Calculated properties

* CaLa$_{2}$ThN$_{4}$ (1 0 0) in I4/mmm, No. 139, 10.2-Å-thick slab: HSE06 hybrid DFT IP 3.16 eV
* LiCrBr$_{4}$, 2D slab: HSE06 hybrid DFT IP 7.25 eV
* CdZn$_{2}$STe$_{2}$ (11$\bar{2}$0) in P3m1, No. 156, 8.5-Å-thick slab: r2SCAN+SOC IP 5.58 eV
* Cs$_{2}$GeCl$_{5}$Br (1 0 0) in I4mm, No. 107, 11.0-Å-thick slab: r2SCAN meta-GGA IP 7.00 eV
* MnAg$_{3}$S$_{4}$ (1 0 0) in I$\bar{4}$2m, No. 121, 5.6-Å-thick slab: HSE12s (remark: doubtful: this k-mesh is coarse for a metal) IP 5.97 eV
* BaHOCl in Pnma, (010) surface, 7.1 Å film: HSE12 IP 6.65 eV
* Na3LuCl6 in R-3, (10-10) surface, 8.1 Å film: HSE06 hybrid DFT IP 7.89 eV
* CdZnO$_{2}$ (1 0 0) in Pna2$_{1}$, No. 33, 5.9-Å-thick slab: HSE06 hybrid DFT IP 6.32 eV
* Zn2SnGeAs4 in I-4, (100) surface, 8.6 Å film: BEEF-vdW IP 5.12 eV
* BaPdO$_{3}$ (10$\bar{1}$0) in P6$_{3}$mc, No. 186, 4.9-Å-thick slab: r2SCAN meta-GGA IP 3.66 eV
* Bi$_{2}$Sb$_{2}$STe$_{5}$ in P2/m, No. 10, 2D slab, 2-layer slab: r2SCAN+D3(BJ) IP 5.12 eV
* Na$_{3}$AuO$_{2}$ (1 0 0) in P4$_{2}$/mnm, No. 136, 14.5-Å-thick slab: SOGGA IP 3.40 eV
* MgZn$_{2}$Se$_{3}$ (1 0 0) in I$\bar{4}$m2, No. 119, 6.1-Å-thick slab: r2SCAN meta-GGA IP 5.97 eV
* NbVO$_{5}$ (1 0 0) in P4/nmm, No. 129, 13.5-Å-thick slab: DFT (PBEsol) IP 7.52 eV
* Ga$_{2}$Al$_{3}$N$_{5}$ (0 1 0) in C2/m, No. 12, 8.2-Å-thick slab: HSEsol IP 5.48 eV
* Ge9C in R3m, (11-20) surface, 3.9 Å film: DFT (PBEsol) IP 4.74 eV
* Mg$_{2}$HgS$_{3}$ (0 1 0) in Fdd2, No. 43, 12.1-Å-thick slab: HSE06 hybrid DFT IP 6.89 eV
* CuZnGaSe$_{3}$ (0 1 0) in Cm, No. 8, 7.9-Å-thick slab: r2SCAN+rVV10 IP 5.32 eV
* beta-PbO2 in P42/mnm, (100) surface, 10.0 Å film: r2SCAN meta-GGA IP 7.94 eV
* Rb$_{2}$LiVS$_{4}$ (0 1 0) in Fddd, No. 70, 13.0-Å-thick slab: DFT (PBEsol) IP 5.12 eV
* HgZnTe$_{2}$ (1 0 0) in Pmn2$_{1}$, No. 31, 8.9-Å-thick slab: HSE06 hybrid DFT IP 5.55 eV
* In$_{4}$AlAs$_{5}$ (1 0 0) in I$\bar{4}$, No. 82, 19.0-Å-thick slab: HSE06 hybrid DFT IP 4.97 eV
* CdHgSeTe (11$\bar{2}$0) in R3m, No. 160, 6.7-Å-thick slab: HSE06 hybrid DFT IP 5.76 eV
* CdS in R3m, (11-20) surface, 4.1 Å film: DFT-LDA IP 6.31 eV [lab value: CdS (P63mc): ionisation energy 7.21 eV]
* zirconium diiodide, 2D slab: r2SCAN meta-GGA IP 4.25 eV
* Pb$_{2}$CdSeTe$_{2}$ (11$\bar{2}$0) in P3m1, No. 156, 8.7-Å-thick slab: HISS IP 5.42 eV
* CuIrS$_{2}$ (1 1 0) in P2$_{1}$/m, No. 11, 12.2-Å-thick slab: HSE06 hybrid DFT IP 5.90 eV
* ZnInNO (1 0 0) in Pca2$_{1}$, No. 29, 11.7-Å-thick slab: r2SCAN+D3(BJ)-ATM IP 5.52 eV
* Cs$_{2}$MoOF$_{5}$, thin (100)-oriented layer, approx. thickness: 10 Å, orientation: {110} (parent cubic basis), substitution: Cl for outermost F: r2SCAN meta-GGA IP 5.66 eV
* CsAuC$_{2}$ (1 1 0) in P4/mmm, No. 123, 10.0-Å-thick slab: r2SCAN meta-GGA IP 4.54 eV
* HBiSe$_{2}$O$_{6}$, neutral Se monovacancy (site 1 of 2) in a sheet, 30-atom host supercell: MS1 (remark: doubtful) IP 5.81 eV
* Sn$_{2}$ZrF$_{8}$ in C2/m, No. 12, 2D slab, thickness 1 layer: HISS IP 7.65 eV